Q: What does DFT (r2SCAN) give for Pt₂CoNi₃Cu₂Ru₈ (I4mm, #107)?
A: The density of states within about 0.4 eV of the Fermi energy is 1.147 states/eV per atom, the electron spin polarization in an energy window around EF is 0.91 % and the maximum spin magnetic moment on a single atom is 1.912 μB.

Q: What does r2SCAN+SOC give for Si-site In in Co₂AlSi₂ (P-3m1, #164) (1/18 substitution)?
A: The density of states within about 0.4 eV of the Fermi energy is 0.367 states/eV per atom.

Task: estimate the WC result for Hf₆GeAs₂ (P31m, #157).
Answer: density of states within about 0.4 eV of the Fermi energy 0.449 states/eV per atom

Q: What does rev-vdW-DF2 give for Co substituting for Cu (site 1 of 2) in Ba2YCu4O8 (Cmmm) (12.5% Co)?
A: The density of states within about 0.4 eV of the Fermi energy is 0.319 states/eV per atom, the electron spin polarization in an energy window around EF is -28.79 %, the net spin magnetic moment per cell is 2.541 μB and the maximum spin magnetic moment on a single atom is 1.714 μB.

Task: estimate the DFT (r2SCAN) result for NiAg₂CuIr₃ (Cm, #8).
Answer: density of states within about 0.4 eV of the Fermi energy 0.981 states/eV per atom and energy of mixing ΔE_mix (reference states: NiAg₂Cu₄ and NiAg₂Ir₄, both in space group Cm) 26.30 meV per atom

Task: estimate the rev-vdW-DF2 result for a neutral missing S atom (site 2 of 4) in Zr₃S₄Te₂ (P3m1, #156) (supercell of 36 atoms).
Answer: density of states within about 0.4 eV of the Fermi energy 0.363 states/eV per atom

Q: What does DFT (r2SCAN) give for a neutral missing Rh atom in Ta₂Nb₅Rh (I4/mmm, #139) (supercell of 32 atoms)?
A: The density of states within about 0.4 eV of the Fermi energy is 0.891 states/eV per atom.

Task: estimate the DFT (r2SCAN) result for Ti₃B₄ (C2/m, #12).
Answer: density of states within about 0.4 eV of the Fermi energy 0.365 states/eV per atom

Q: What does hybrid DFT (HSE06) give for Nb-site vanadium in NbRh₂Pt (P4/mmm, #123) (1/8 substitution)?
A: The density of states within about 0.4 eV of the Fermi energy is 0.481 states/eV per atom.

Q: What does DFT-PBEsol give for Ni-site Rh in L12 PtNi₃ (Pm-3m, #221) (1/24 substitution)?
A: The density of states within about 0.4 eV of the Fermi energy is 1.506 states/eV per atom, the electron spin polarization in an energy window around EF is -46.84 %, the net spin magnetic moment per cell is 19.27 μB and the maximum spin magnetic moment on a single atom is 0.760 μB.

Q: What does DFT (LDA) give for F-site Cl (2-fold site) in CaAg₅F₈ (I-4, #82) (1/16 substitution)?
A: The density of states within about 0.4 eV of the Fermi energy is 0.369 states/eV per atom.

Task: estimate the r2SCAN+D3(BJ) result for neutral B in an interstitial position in Sr₂Pd₂Zn₃ (C2/m, #12) (supercell of 28 atoms).
Answer: density of states within about 0.4 eV of the Fermi energy 0.403 states/eV per atom

Task: estimate the DFT-PBEsol result for rock-salt InN (Fm-3m).
Answer: density of states within about 0.4 eV of the Fermi energy 0.101 states/eV per atom

Q: What does DFT (r2SCAN) give for a neutral missing Hf atom (site 3 of 3) in Hf₃Nb₃TiC₇ (Cm, #8) (supercell of 42 atoms)?
A: The density of states within about 0.4 eV of the Fermi energy is 0.254 states/eV per atom.

Q: What does TM give for a neutral missing Se atom (site 2 of 6) in TiHfTaSe₆ (P3m1, #156) (supercell of 36 atoms)?
A: The density of states within about 0.4 eV of the Fermi energy is 0.461 states/eV per atom.

Q: What does DFT-PBEsol give for a neutral missing Sb atom in Ti₂TaSb (P4₂/mmc, #131) (supercell of 32 atoms)?
A: The density of states within about 0.4 eV of the Fermi energy is 1.369 states/eV per atom.

Q: What does rVV10 give for WReS2Te2 (Cm)?
A: The density of states within about 0.4 eV of the Fermi energy is 0.240 states/eV per atom.

Task: estimate the DFT (r2SCAN) result for Hf-site La in CuInHfO₄ (Pmc2₁, #26) (1/4 substitution).
Answer: density of states within about 0.4 eV of the Fermi energy 0.172 states/eV per atom

Task: estimate the DFT (LDA) result for Ir-site Ru (next to 6 Hf, 4 Ir and 2 Mg) in MgHf₅Ir₆ (C2/m, #12) (1/12 substitution).
Answer: density of states within about 0.4 eV of the Fermi energy 0.587 states/eV per atom

Task: estimate the DFT-PBEsol result for a neutral Si vacancy in SrCoSi (P4/nmm) (24-atom cell).
Answer: density of states within about 0.4 eV of the Fermi energy 0.754 states/eV per atom

Q: What does DFT (r2SCAN) give for neutral B in an interstitial position in Mg₄YPt₂ (P4₂/mnm, #136) (supercell of 28 atoms)?
A: The density of states within about 0.4 eV of the Fermi energy is 0.466 states/eV per atom.

Q: What does r2SCAN+SOC give for Sc₂Ir₃Ga (P-3m1, #164)?
A: The density of states within about 0.4 eV of the Fermi energy is 0.200 states/eV per atom.

Q: What does DFT-PBEsol give for a neutral missing Hf atom (site 1 of 4) in Hf₄Nb₂TiC₇ (Imm2, #44) (supercell of 28 atoms)?
A: The density of states within about 0.4 eV of the Fermi energy is 0.261 states/eV per atom.

Task: estimate the vdW-DF2 result for Sr substituting for Ca in CaCuIn2 (Cmcm) (1 in 8).
Answer: density of states within about 0.4 eV of the Fermi energy 0.378 states/eV per atom